Compound	Space group	Functional	Result
Mg2 N4 Si1 Zn2	No. 61	DFT-r2SCAN	density 4.29 g/cm³; energy above competing phases 52 meV/atom; cohesive energy 4.11 eV/atom
Ge4 Hf1 Mn1 Ni1 Zn2	No. 156	DFT-r2SCAN	energy above competing phases 42 meV/atom; states at Fermi level 0.15 per eV per atom
NbCo2 intermetallic	No. 139	r²SCAN+D3	bulk modulus 202 GPa
zinc hafnium tin nitride (Zn2HfSnN4)	No. 82	r²SCAN+rVV10	magnetic moment 0.00 μB per atom
aluminum molybdenum oxide (AlMo3O6)	No. 150	DFT-r2SCAN	density 6.83 g/cm³; energy above competing phases 49 meV/atom; cohesive energy 5.95 eV/atom; states at Fermi level 0.05 per eV per atom
Fe1 Ge1 Te3	No. 12	r²SCAN+rVV10	magnetic moment 0.00 μB per atom
K1 Nb1 O6 Sr1 V1	No. 70	DFT-r2SCAN	bulk modulus 186 GPa
WFePt2 intermetallic	No. 139	DFT-r2SCAN	formation energy -0.21 eV per atom
Mn2TiSe4	Cmmm	DFT-r2SCAN	magnetic moment 0.00 μB per atom
Ru3As2	P21/c	r²SCAN+rVV10	magnetic moment 0.00 μB per atom
Fe1 Ge1 Ni4 Te2	No. 160	DFT-r2SCAN	density 7.36 g/cm³; energy above competing phases 36 meV/atom; cohesive energy 4.15 eV/atom; states at Fermi level 0.50 per eV per atom
Cr2NbO6	P42/mnm	r²SCAN+U	magnetic moment 0.56 μB per atom